Calculated properties

Sr3ZnN (#221) was studied in r²SCAN, where its cell volume per atom equals 29 Å³ per atom.
Within r²SCAN+rVV10, harmonic, NaHgAs (#57) (element: Na) is found to have a lowest Γ-point optical phonon frequency (r2SCAN, negative if imaginary) of 16 cm-1, a highest zone-centre mode frequency from r²SCAN, neglecting LO–TO splitting of 232 cm-1, a lowest r2SCAN vibrational frequency among modes that double the unit cell (negative for an imaginary mode) of 13 cm-1, a largest imaginary phonon frequency (r2SCAN, given as negative, 0 if none) of 0 cm-1, a highest phonon frequency calculated with r2SCAN of 238 cm-1 and an average phonon frequency ⟨ω⟩ calculated with r2SCAN of 110 cm-1.
Within r²SCAN, CsSn2Br5 (I4/mcm) is found to have a mass density of 4.44 g/cm^3, an E_hull (compound itself excluded from the hull) of -16 meV atom⁻¹ and a cohesive energy of 2.91 eV atom⁻¹.
ZnAl2As4 (#15) was studied in r²SCAN, where its cell volume per atom equals 23 Å³ per atom.
BaCuH3 (#221) was studied in r²SCAN, where its mass density equals 5.66 g/cm^3, its cohesive energy equals 2.94 eV atom⁻¹ and its density of states at the Fermi energy equals 0.06 per eV per atom.
Within r²SCAN, double perovskite Ca2ScSbO6 is found to have a bulk modulus B0 of 163 GPa.
Within HSE, RbAlO2 (#122) is found to have a theoretical minimum direct energy gap of 5.73 eV.
Within r²SCAN+rVV10, KNa2BP2 (#139) is found to have a cell volume per atom of 25 Å³ per atom.
Within r²SCAN, from the optical spectrum, MgHgIn (#99) is found to have an intraband plasma frequency of 7.81 eV.
LiTlMoO4 (#146) was studied in r²SCAN, where its static dielectric constant equals 12.
defect chalcopyrite ZnGa2Te4 was studied in at 0 K, r²SCAN+rVV10, where its largest component of the clamped Pockels tensor equals 5.71 pm/V, its max. n³r^S equals 156.5 pm/V and its n³r^S/ε in the optimum orientation (ε ∥ applied field) equals 13.48 pm/V.
Within r²SCAN, ThIrSb (#216) is found to have a cell volume per atom of 25 Å³ per atom.
Within r²SCAN+rVV10, (H3O)UVO6 (P21/c) is found to have a lowest optic-mode frequency ω_opt,min of 58 cm-1 and a max. Gamma-point phonon frequency (incl. LO/TO splitting) of 3344 cm-1.
SrPd5 (#191) was studied in r²SCAN, where its solar absorptance of a flat surface equals 35 %, its plasmonic FOM (−Re ε/Im ε) at 633 nm equals 0.50, its power reflection coefficient at 633 nm equals 62 %, its visible light transmittance of a film 10 nm thick equals 27 %, its ΔR between polarizations at 633 nm equals 7 points and its ωp,mid/ωp,max (principal values) equals 0.80.
BiTaOF6 (#62) was studied in r²SCAN, where its theoretical Eg equals 4.9 eV.
ZnRh2O4 (#227) (temperature: 300) was studied in r²SCAN, where its κL along the highest-κ direction at 300 K (r2SCAN, BTE) equals 52.62 W/mK, its mean κ_lat at 300 K with no phonon–isotope scattering (r2SCAN phonon BTE) equals 54.86 W/mK, its proportion of heat-carrying phonon scattering due to four-phonon interactions in an r2SCAN BTE calculation at 300 K equals 6 % and its phonon mean-free-path at a normalised accumulated thermal conductivity of 0.5 at 300 K (Peierls–Boltzmann equation, r²SCAN) equals 178.1 nm.